Simulation summary

When Gd₂YZn₆Al₆ (space group Fmmm) is calculated with MACE-MPA-0 (machine-learned potential), the formation energy is -0.41 eV/atom.

We ran GGA-PBEsol on SnSO₅ (space group C2/c) (remark: doubtful) and found that its hole mass (harmonic mean over directions) is 3.843 m_e.

We ran HSE03 on Hg substituting for Al (next to 10 Al) in LaMnAl11 (space group P-1) (1 in 22) and found that its density of states within about 0.4 eV of the Fermi level is 0.385 states/eV per atom.

In experiments on BiOBr (P4/nmm), the optical gap is 2.63 eV (powder, undoped solvothermal microspheres). When V_O (q = 0) in PbFCl-type bismuth oxide bromide (24-atom cell) is calculated with GW (G₀W₀@r2SCAN), the calculated widest gap near the Fermi level is 2.504 eV and the calculated gap between filled and empty levels is 2.504 eV.

When Br_S (site 8 of 8) in HfZr₂TiS₈ (space group P1) (1 in 16) is calculated with HLE17 (remark: doubtful), the calculated widest gap near the Fermi level is 0.703 eV.

We ran PET-OMAD-S (machine-learned potential) on Li2BaP2 (space group Fmmm) and found that its shear modulus (Hill average) is 48.96 GPa, its Young's modulus (Hill average) is 105.5 GPa, its Poisson's ratio (Hill average) is 0.077, its longitudinal speed of sound in a polycrystal is 5.397 km/s, its transverse speed of sound in a polycrystal is 3.653 km/s and its elastic Debye temperature is 442.4 K.

When Ni₂ZnSnPb₃ (space group Cm) is calculated with r2SCAN+rVV10, the volume is 20.9 Å³/atom.

We ran GGA-PBEsol on Hf₂CoN₂ (space group I4/mmm) and found that its formation energy is -1.53 eV/atom.

In experiments on HfSiO4 (amorphous), the band gap is 6.0 eV. We ran DD-PBE0 on zircon-type hafnium orthosilicate and found that its calculated widest gap near the Fermi level is 8.226 eV and its calculated gap between filled and empty levels is 8.226 eV.

We ran PBEsol+DMFT on MgCrP₂O₇ (space group C2) and found that its largest lasting moment of a d shell in the paramagnet is 3.928 μB and its largest instantaneous moment of a d shell is 3.966 μB.

When the (10-10) surface of CuIn6Sb2 (space group P-62m) (13.6 Å film) is calculated with r²SCAN, the surface energy is 0.28 J/m2.

We ran HSE on O substituting for N (site 4 of 5) in Hf8CN5 (space group P1) (1 in 10) (remark: doubtful: the cells may differ in a second way, such as a distortion that only some of them made, so their differences needn't come from the stated change) and found that its density of states within about 0.4 eV of the Fermi level is 0.329 states/eV per atom.

When osmium disilicide (space group Cmce) is calculated with TM, the calculated smallest direct gap is 0.992 eV.

When the (0001) surface of TaCo₃ (space group P6₃/mmc) (6.2 Å film) is calculated with PET-OMat-S (machine-learned potential), the surface energy is 2.40 J/m2.

When Se substituting for S in Y3InS (space group Cmcm) (1 in 6) is calculated with MS1 (remark: doubtful: it includes the strain energy of another functional's geometry), the substitution energy is 0.73 eV.

We ran GGA-PBEsol on a neutral H interstitial in Sr3PdGa3 (space group P-1) (28-atom cell, from the pure elements) and found that its formation energy is -0.41 eV.